Simulation summary

Within r2SCAN, SrScIn<sub>2</sub> (No. 123) is found to have a plasma energy ħω_p of 4.21 eV, an rms Fermi velocity ⟨v_F²⟩^(1/2) of 7.22 ×10⁵ m/s, a product of electrical resistivity ρ and carrier mean free path λ of 21.8 ×10⁻¹⁶ Ω m², a lowest free-carrier plasma energy of 3.00 eV, a largest principal plasma frequency of 4.70 eV and a resistivity–mean free path product along the best axis of 18.3 ×10⁻¹⁶ Ω m². BaAu<sub>5</sub>Ge<sub>2</sub> (No. 71) was studied in r2SCAN, where its plasma energy ħω_p equals 4.28 eV, its rms Fermi velocity ⟨v_F²⟩^(1/2) equals 7.08 ×10⁵ m/s, its product of electrical resistivity ρ and carrier mean free path λ equals 20.3 ×10⁻¹⁶ Ω m², its lowest free-carrier plasma energy equals 3.75 eV, its largest principal plasma frequency equals 4.79 eV and its resistivity–mean free path product along the best axis equals 17.1 ×10⁻¹⁶ Ω m². Within r2SCAN, HfCoRhSn (F-43m) is found to have a plasma energy ħω_p of 2.23 eV, an rms Fermi velocity ⟨v_F²⟩^(1/2) of 4.52 ×10⁵ m/s, a product of electrical resistivity ρ and carrier mean free path λ of 45.0 ×10⁻¹⁶ Ω m² and a spin polarization of the current of 100 %. Within r2SCAN+rVV10, La<sub>3</sub>YBi<sub>2</sub> (No. 115) is found to have a plasma energy ħω_p of 2.33 eV, an rms Fermi velocity ⟨v_F²⟩^(1/2) of 3.09 ×10⁵ m/s, a product of electrical resistivity ρ and carrier mean free path λ of 31.3 ×10⁻¹⁶ Ω m², a lowest free-carrier plasma energy of 1.56 eV, a largest principal plasma frequency of 2.63 eV and a resistivity–mean free path product along the best axis of 25.0 ×10⁻¹⁶ Ω m². La<sub>2</sub>PdZn<sub>5</sub> (No. 63) was studied in r2SCAN, where its plasma energy ħω_p equals 2.89 eV, its rms Fermi velocity ⟨v_F²⟩^(1/2) equals 3.27 ×10⁵ m/s, its product of electrical resistivity ρ and carrier mean free path λ equals 21.6 ×10⁻¹⁶ Ω m², its lowest free-carrier plasma energy equals 2.29 eV, its largest principal plasma frequency equals 3.67 eV and its resistivity–mean free path product along the best axis equals 14.3 ×10⁻¹⁶ Ω m². LaRhSi<sub>2</sub> (No. 63) was studied in r2SCAN, where its plasma energy ħω_p equals 4.63 eV, its rms Fermi velocity ⟨v_F²⟩^(1/2) equals 5.84 ×10⁵ m/s, its product of electrical resistivity ρ and carrier mean free path λ equals 14.2 ×10⁻¹⁶ Ω m², its lowest free-carrier plasma energy equals 2.66 eV, its largest principal plasma frequency equals 5.70 eV and its resistivity–mean free path product along the best axis equals 9.61 ×10⁻¹⁶ Ω m². Within r2SCAN, Ti<sub>2</sub>Zn<sub>2</sub>C (No. 166) is found to have a plasma energy ħω_p of 3.28 eV, an rms Fermi velocity ⟨v_F²⟩^(1/2) of 3.85 ×10⁵ m/s, a product of electrical resistivity ρ and carrier mean free path λ of 18.8 ×10⁻¹⁶ Ω m², a lowest free-carrier plasma energy of 2.46 eV, a largest principal plasma frequency of 3.62 eV and a resistivity–mean free path product along the best axis of 16.1 ×10⁻¹⁶ Ω m². UIrAl (No. 189) was studied in r2SCAN, where its plasma energy ħω_p equals 0.98 eV, its rms Fermi velocity ⟨v_F²⟩^(1/2) equals 1.12 ×10⁵ m/s, its product of electrical resistivity ρ and carrier mean free path λ equals 64.8 ×10⁻¹⁶ Ω m², its lowest free-carrier plasma energy equals 0.88 eV, its largest principal plasma frequency equals 1.15 eV and its resistivity–mean free path product along the best axis equals 45.7 ×10⁻¹⁶ Ω m². MnNi4Zn (C2/m) was studied in r2SCAN, where its plasma energy ħω_p equals 4.92 eV, its rms Fermi velocity ⟨v_F²⟩^(1/2) equals 4.09 ×10⁵ m/s, its product of electrical resistivity ρ and carrier mean free path λ equals 10.8 ×10⁻¹⁶ Ω m², its lowest free-carrier plasma energy equals 4.61 eV, its largest principal plasma frequency equals 5.27 eV and its resistivity–mean free path product along the best axis equals 9.21 ×10⁻¹⁶ Ω m². Within r2SCAN, Ag<sub>2</sub>InAl (No. 12) is found to have a plasma energy ħω_p of 8.00 eV, an rms Fermi velocity ⟨v_F²⟩^(1/2) of 12.1 ×10⁵ m/s, a product of electrical resistivity ρ and carrier mean free path λ of 9.73 ×10⁻¹⁶ Ω m², a lowest free-carrier plasma energy of 6.74 eV, a largest principal plasma frequency of 8.95 eV and a resistivity–mean free path product along the best axis of 8.21 ×10⁻¹⁶ Ω m². Within r2SCAN, Fe<sub>4</sub>CoRh<sub>3</sub> (No. 123) is found to have a plasma energy ħω_p of 5.27 eV, an rms Fermi velocity ⟨v_F²⟩^(1/2) of 4.08 ×10⁵ m/s, a product of electrical resistivity ρ and carrier mean free path λ of 10.5 ×10⁻¹⁶ Ω m², a lowest free-carrier plasma energy of 5.10 eV, a largest principal plasma frequency of 5.36 eV and a resistivity–mean free path product along the best axis of 9.63 ×10⁻¹⁶ Ω m². Within r2SCAN, Hf<sub>2</sub>WSi<sub>2</sub> (No. 127) is found to have a plasma energy ħω_p of 2.54 eV, an rms Fermi velocity ⟨v_F²⟩^(1/2) of 4.13 ×10⁵ m/s, a product of electrical resistivity ρ and carrier mean free path λ of 33.4 ×10⁻¹⁶ Ω m², a lowest free-carrier plasma energy of 2.43 eV, a largest principal plasma frequency of 2.59 eV and a resistivity–mean free path product along the best axis of 33.3 ×10⁻¹⁶ Ω m².